Q: What does r2SCAN give for ZrRu4Si2 (space group Pnma)?
A: The nearest neighbours (Ru–Si) is 2.35 Å and the nearest neighbours (Zr–Ru) is 2.76 Å.